DFT results

Compound & Space group & Theory & Remark & Mixing energy relative to Ba$_3$TiMoO$_8$ and Sr$_3$TiMoO$_8$ in the R3m structure [meV/atom] \\
\hline
BaSr2TiMoO8 & R3m & DFT (PBE) & doubtful: the cell and its end members may not have kept one structure & 9.732 \\
Ba$_2$SrTiMoO$_8$ & R3m & revPBE & doubtful: it includes the strain energy of another functional's geometry & 8.730 \\